Calculated properties

We ran r²SCAN on Au8Cr (#139) and found that its V/N is 17 Å³/atom.
We ran r²SCAN+U on VTiCaO5 (#15) and found that its V/N is 12 Å³/atom.
We ran r²SCAN+rVV10 on PdCl5 (#2) and found that its V/N is 24 Å³/atom.
When C12H15Cl2CoN4O (P-1) is calculated with r²SCAN+rVV10, the V/N is 10 Å³/atom.
We ran r²SCAN on Mg3TiIr2 (Fd-3m) and found that its V/N is 17 Å³/atom.
When KPbCuCl6 (C2) is calculated with r²SCAN+rVV10, the V/N is 28 Å³/atom.
When C38H34N6O2 (P-1) is calculated with r²SCAN+rVV10, the V/N is 10 Å³/atom.
We ran r²SCAN on Rb2Cs2P2O7 (#12) and found that its V/N is 19 Å³/atom.
When Mg2PtIn (P63/mmc) is calculated with r²SCAN, the V/N is 20 Å³/atom.
We ran r²SCAN on RaZr(PO4)2 (C2/m) and found that its V/N is 16 Å³/atom.
We ran r²SCAN on MgSc2Y (#71) and found that its V/N is 26 Å³/atom.
We ran r²SCAN on Y10Al3Bi3 (P-62m) and found that its V/N is 28 Å³/atom.